Computed values

- clean (0001) surface of ruthenium, Cl atom (bonded to 3 Ru of the surface) of the adsorbed product of the step BCl3 → BCl2* + Cl*, coverage 0.99 per nm²: r2SCAN+rVV10 (remark: the product may have lower forms) min. Cl-Ru bond length (to surface) 2.43 Å, Cl-Ru bond length to surface (max) 2.47 Å, z coordinate relative to the highest non-hydrogen atom of the slab without adsorbate 1.9 Å